DFT results

* beta-CrPO4 (Cmcm): HSE06 hybrid DFT calculated lowest direct bandgap 4.40 eV, theoretical density 3.94 g/cc, ΔE vs. competing phases 19 meV atom⁻¹
* orthorhombic Sn3Ti2O10 (Cmm2): HSE06 hybrid DFT calculated lowest direct bandgap 3.65 eV, theoretical density 5.98 g/cc, ΔE vs. competing phases 39 meV atom⁻¹
* YZrF7 (P21): HSE06 hybrid DFT calculated lowest direct bandgap 8.43 eV, calculated Eg (with SOC) 8.41 eV
* orthorhombic PdLi2P2O7 (Imma): HSE06 hybrid DFT calculated lowest direct bandgap 3.16 eV, theoretical density 3.19 g/cc, ΔE vs. competing phases -20 meV atom⁻¹
* orthorhombic CuSbTe (Pbcn): HSE06 hybrid DFT calculated lowest direct bandgap 0.60 eV
* olivine lithium cobalt arsenate: r2SCAN+U calculated lowest direct bandgap 2.99 eV
* SbAs3Te6 (P21/m): HSE06 hybrid DFT calculated lowest direct bandgap 0.77 eV
* tetragonal La2CaTe4 (I-42d): HSE06 hybrid DFT calculated lowest direct bandgap 1.85 eV
* monoclinic AuAsO4 (C2/c): HSE06 hybrid DFT calculated lowest direct bandgap 3.79 eV
* cubic ordered Hg0.75Zn0.25S (P-43m): HSE06 hybrid DFT calculated lowest direct bandgap 1.04 eV
* rhombohedral ZrLi2TeO6 (R3): HSE06 hybrid DFT calculated lowest direct bandgap 5.34 eV, theoretical density 5.12 g/cc, ΔE vs. competing phases 1 meV atom⁻¹
* B1 lead telluride: r2SCAN+rVV10 calculated lowest direct bandgap 1.02 eV; vs experimental value: smallest direct gap = 0.32 eV (rocksalt, 300 K)